Simulation summary

crystal  space group  system  theory  remark  result
(10-11) rhombohedral Pd<sub>4</sub>Al<sub>3</sub>Ge surface  R3  -  RPBE  -  adsorption energy of H by RPBE 0.03 eV; adsorption energy of S by RPBE -1.031 eV; adsorption energy of H less that of S by RPBE 1.06 eV
Ca5Ir3O12  P-62m  (10-10) surface  RPBE  -  adsorption energy of H by RPBE -1.33 eV
monoclinic Sr<sub>3</sub>Zn<sub>2</sub>Bi<sub>4</sub>  C2/m  -  RPBE  +0.29 eV on another face  adsorption energy of H by RPBE -0.15 eV
CaMg2Cu2  Cmmm  (010) surface, slab: large  RPBE  -  adsorption energy of H by RPBE -0.54 eV; adsorption energy of S by RPBE -2.76 eV; adsorption energy of H less that of S by RPBE 2.22 eV
(121) orthorhombic Zr<sub>3</sub>Cu<sub>4</sub>Si<sub>4</sub> surface  Immm  -  RPBE  -  adsorption energy of H by RPBE -0.323 eV; adsorption energy of CO by RPBE -1.00 eV; adsorption energy of H less that of CO by RPBE 0.67 eV
(103) orthorhombic BaPd<sub>2</sub>In<sub>5</sub> surface  Immm  -  RPBE  -  adsorption energy of H by RPBE 0.19 eV
AcHf2N3  Immm  (001) surface  RPBE  -  adsorption energy of H by RPBE -0.65 eV; adsorption energy of OH by RPBE -1.79 eV; adsorption energy of H less that of OH by RPBE 1.14 eV
(100) orthorhombic LaNi<sub>3</sub>In<sub>6</sub> surface  Pmmn  slab: large  RPBE  -  adsorption energy of H by RPBE -0.50 eV
(010) orthorhombic BaMn<sub>2</sub>O<sub>3</sub> surface  Immm  -  RPBE  -  adsorption energy of H by RPBE 0.33 eV
(20-1) monoclinic ZrMoSb<sub>4</sub> surface  Cm  -  RPBE  -  adsorption energy of H by RPBE -0.06 eV; adsorption energy of S by RPBE -0.98 eV; adsorption energy of H less that of S by RPBE 0.91 eV
Hf4NbN5  R-3m  (01-18) surface, slab: large  RPBE  -  adsorption energy of H by RPBE -1.168 eV
(100) orthorhombic Sb<sub>2</sub>TeS<sub>2</sub> surface  Pnma  -  RPBE  -  adsorption energy of H by RPBE 1.17 eV
(111) tetragonal YPt<sub>3</sub>P surface  P4mm  -  RPBE  -  adsorption energy of H by RPBE -0.18 eV
(110) cubic Co<sub>2</sub>MnGe surface  Fm-3m  -  RPBE  -  adsorption energy of H by RPBE -0.74 eV
(10-1) monoclinic LaHf<sub>4</sub>N<sub>6</sub> surface  C2/m  slab: large  RPBE  -  adsorption energy of H by RPBE -0.236 eV
(010) orthorhombic TiAlSi surface  Cmcm  -  RPBE  -  adsorption energy of H by RPBE 0.18 eV; adsorption energy of OH by RPBE -0.378 eV; adsorption energy of H less that of OH by RPBE 0.55 eV
Mg5Au2  Ibam  -  RPBE  -  adsorption energy of H by RPBE -0.18 eV
(001) tetragonal CaZrMn<sub>4</sub>Si<sub>4</sub> surface  P4/mmm  -  RPBE  -  adsorption energy of H by RPBE -0.36 eV; adsorption energy of N by RPBE 0.04 eV; adsorption energy of H less that of N by RPBE -0.396 eV
ZrCu2Zn  Fm-3m  (110) surface  RPBE  -  adsorption energy of H by RPBE -0.78 eV; adsorption energy of CH3 by RPBE 0.30 eV; adsorption energy of H less that of CH3 by RPBE -1.08 eV
(010) monoclinic Cu<sub>2</sub>HgGeTeSe<sub>3</sub> surface  Cm  -  RPBE  -  adsorption energy of H by RPBE 0.51 eV
(110) cubic Ni<sub>2</sub>TiAl surface  Fm-3m  slab: large  RPBE  -  adsorption energy of H by RPBE -0.634 eV
(102) tetragonal BeZnGe<sub>2</sub>As<sub>4</sub> surface  I-42m  -  RPBE  -  adsorption energy of H by RPBE 0.04 eV
(311) tetragonal Sc<sub>2</sub>FeRh<sub>5</sub>B<sub>2</sub> surface  P4/mbm  slab: large  RPBE  -  adsorption energy of H by RPBE -0.70 eV; adsorption energy of S by RPBE -2.39 eV; adsorption energy of H less that of S by RPBE 1.69 eV
Pr3Ni  Pnma  (010) surface  RPBE  -  adsorption energy of H by RPBE -0.76 eV; adsorption energy of OH by RPBE -1.98 eV; adsorption energy of H less that of OH by RPBE 1.22 eV